## Ga2GeMg3O8 (Cm), neutral O vacancy defect (Vac_{O}) (site 1 of 8), 28-atom cell
DFT-HSE06 results
average outward movement of the atoms coordinating the defect site: 0.141 angstrom
maximum host-atom displacement: 0.371 angstrom

## Au4RhSc5 (P4/mmm), neutral Au vacancy defect (Vac_{Au}) (14-fold site), 40-atom cell
DFT-r2SCAN results
remark: doubtful: the result may have an error that comes from the set-up or the analysis
average outward movement of the atoms coordinating the defect site: -0.044 angstrom

## EuO6Ta2 (P4/mmm), neutral Ta on the Eu site (Ta_{Eu}), 36-atom cell
DFT-PBEsol results
average outward movement of the atoms coordinating the defect site: -0.106 angstrom
maximum host-atom displacement: 0.352 angstrom

## CuIr4La2Si3 (P-4m2), neutral Ir vacancy defect (Vac_{Ir}) (site 1 of 3), 30-atom cell
DFT-r2SCAN results
average outward movement of the atoms coordinating the defect site: -0.057 angstrom
maximum host-atom displacement: 0.109 angstrom